Simulation summary

[DFT-r2SCAN] titanium disilicide (space group Cmcm), freestanding (010) thin film (t = 2.25 nm), 16 atomic layers, both faces Si-terminated and cut 1.99 Å above the next Ti layer (remark: not checked against measurements): excess energy with respect to bulk at 0 K with diamond-cubic silicon as the reference for surplus atoms = 0.151 eV/atom, E_excess/A_nominal at 0 K (surplus atoms vs. diamond Si) = 1.92 J/m^2
[PBEsol on rescaled r2SCAN geometries] TaN (space group Fm-3m), free-standing 0.44 nm thick (100) film, 2 atomic layers (remark: not checked against measurements): excess energy with respect to bulk at 0 K = 0.360 eV/atom, energy relative to bulk, normalised to the nominal surface area (T = 0 K) = 1.21 J/m^2